* bare Ir(111) surface, surface Ir atom (bonded to 9 Ir, and to Cl and W of the adsorbate; 0.1 Å above the adsorbate-free surface's top heavy atom; one of 2 alike) beside intact adsorbed WCl5, 0.98 nm⁻² coverage: PBEsol ΔSCF on r²SCAN+rVV10 geometries (remark: its lab check passed, but had no case like this) Ir 4f7/2 binding energy (referenced to the Fermi level, calibrated to one measured line) 60.63 eV, Ir 4f7/2 CLS relative to the substrate component -0.17 eV